compound & symmetry & system & method & result \\
\hline
BiSnSbTe4 & R3m, No. 160 & 2D sheet, 1L & rev-vdW-DF2 & ionization potential 5.2 eV \\
orthorhombic palladium monosilicide(001) & - & 6.1 Å thick film & DFT-PBEsol & mean distance to the nearest neighbour 2.409 Å; distance between the film's outermost nuclei 4.886 Å; shortest distance between two atoms 2.403 Å \\